First-principles data

OH-functionalized amorphous SiO₂ at 4.1 OH/nm², etch step (*O)2SiF2 + H2(g) → (*O)SiHF2 + *OH (H2 breaking the Si-O back bond; once the site has reacted with 1 HF), at the Si that starts bonded to F at 1.57, F at 1.58, O at 1.60 and O at 1.61 Å, whose 1.61 Å bond breaks, 1.45 nm² cell by r²SCAN+rVV10 (remark: one patch of a glass that a learned potential made; one site of one small amorphous model; the surface is metastable, as it has a lower form; charges from the smooth valence density) -> overall Bader (AIM) charge on the atoms of gas-phase origin at the TS geometry -0.01 e, total Bader charge Q of the gas-derived atoms in the adsorbed-product structure 0.06 e
β-Si₃N₄(0001) with surface group densities of 6.0 nm⁻² for OH and 6.0 nm⁻² for NH, etch step (*N)2(*NH)Si(OH) + HF(g) → (*N)2SiF(OH)···*NH2 (HF adding across the Si-N back bond (to *NH)), 1.50 nm² cell by r²SCAN+rVV10 (remark: the surface is metastable, as it has a lower form; charges from the smooth valence density) -> total Bader charge Q of the gas-derived atoms in the adsorbed-product structure -0.34 e